Within r²SCAN+rVV10, the reaction O-H* + Ta(OEt)5 → O-Ta(OEt)4* + EtOH (first ligand exchange) on α-cristobalite SiO2(101) with a single-silanol density of 4.9 nm⁻² (1.63 nm² supercell) (remark: so low a frequency is only rough) is found to have a TS imaginary frequency (lower bound) of 123 1/cm.